DFT results

r2SCAN run on a-Fe59B27Nb14 (remark: a learned potential made the glass) finished: harmonic phonon specific heat at 500 K = 0.473 kJ/(kg K), harmonic phonon specific heat at 600 K = 0.483 kJ/(kg K)